alpha-quartz SiO2 in P3221, Al on Si's site next to interstitial Cu, charge +1, C1 symmetry, local vibrational mode: the highest of 2, mostly of atoms other than the defect's Al, in a phonon gap
functional: PBEsol at r2SCAN's lattice
remark: its lab check passed, but had no case like this
harmonic frequency: 931 cm-1

adsorbate-free Ru(0001), band of the C-C stretch of CH3 bonded to C (mixed with the rock of CH3 bonded to C; symmetric N-C stretch of CH bonded to two C and N; the 2nd highest in wavenumber of 4 such; one mode per cell) at the reacting site after the step SiH3(NiPr2) → SiH3* + NiPr2*, slab model with a cell area of 1.0 nm²
functional: r2SCAN+rVV10
remark: such values missed their lab check in r2SCAN+rVV10; the product may have lower forms
harmonic vibrational frequency: 925 cm-1

adsorbate-free Si(100) with tilted dimers in a p(2×2) arrangement, band of the skeletal bend at CH bonded to two C and Hf (mixed with the bend of CH bonded to two C and Hf; skeletal bend at Hf bonded to five C, two N and two Si; the higher in wavenumber of 2 such; one mode per cell) at the reacting site after the step HfCp(NMe2)3 → Hf(C5H5)(NMe2)2* + NMe2*, slab model with a cell area of 1.2 nm²
functional: r2SCAN+rVV10
remark: the product may have lower forms
harmonic vibrational frequency: 860 cm-1

β-Si3N4(0001) covered with NH2 (6.0 nm⁻²) and NH (6.0 nm⁻²), band of the bend of SiH bonded to two Cl and N (mixed with the symmetric Si-N stretch of NH bonded to two Si; skeletal bend at SiH bonded to two Cl and N; the lower in wavenumber of 2 such; one mode per cell) at the reacting site after the step N-H* + SiHCl3 → N-SiHCl2* + HCl, slab model with a cell area of 1.5 nm²
functional: GGA-PBEsol
remark: such values missed their lab check in r2SCAN+rVV10; the product may have lower forms
harmonic vibrational frequency: 783 cm-1

OH-functionalized 4H-SiC(0001) with one group per top-layer Si atom, band of the Si-O stretch of OH bonded to Si (mixed with the bend of OH bonded to Si; motion of the slab's own bonds; 9 modes per cell) at the reacting site after the step O-H* + HfCl4 → O-HfCl3* + HCl, slab model with a cell area of 1.0 nm²
functional: r2SCAN+rVV10
remark: an idealized termination; the product may have lower forms
intensity-weighted band centre (harmonic): 888 cm-1
harmonic wavenumber after deuteration (H → D): 874 cm-1

bare hexagonal-structure La2O3(0001) slab, band of the antisymmetric C-H stretch of CH3 bonded to Si (the higher in wavenumber of 2 such; one mode per cell) at the reacting site after the step SiMe3(NMe2) → SiMe3* + NMe2*, slab model with a cell area of 1.2 nm²
functional: r2SCAN+rVV10
remark: such values missed their lab check in r2SCAN+rVV10; the product may have lower forms
harmonic vibrational frequency: 3123 cm-1
0→1 transition wavenumber (Morse oscillator estimate): 2999 cm-1
harmonic wavenumber after deuteration (H → D): 2306 cm-1

amorphous HfO2 surface carrying 6.7 × 10¹⁴ OH/cm², band of the torsion of OH bonded to Hf (one mode per cell) at the reacting site before the step O-H* + HfCl4 → O-HfCl3* + HCl, slab model with a cell area of 1.2 nm²
functional: GGA-PBEsol
remark: such values missed their lab check in r2SCAN+rVV10; one small patch, and a learned potential made the glass
harmonic vibrational frequency: 706 cm-1

bare Ir(111), band of the symmetric C-H stretch of CH3 bonded to C (the lower in wavenumber of 2 such; one mode per cell) at the reacting site after the step ZnEt2 → ZnEt* + Et*, 1.0 nm² cell
functional: rev-vdW-DF2
remark: such values missed their lab check in r2SCAN+rVV10; the product may have lower forms
harmonic vibrational frequency: 2866 cm-1

amorphous InGaZnO4 surface carrying 6.9 × 10¹⁴ OH/cm², band of the O-H stretch of weakly hydrogen-bonded OH bonded to Ga and In (one mode per cell) at the reacting site after the step O-H* + Si(OEt)4 → O-Si(OEt)3* + EtOH, slab model with a cell area of 1.2 nm²
functional: rev-vdW-DF2
remark: such values missed their lab check in r2SCAN+rVV10; one small patch, and a learned potential made the glass; the product may have lower forms
harmonic vibrational frequency: 3614 cm-1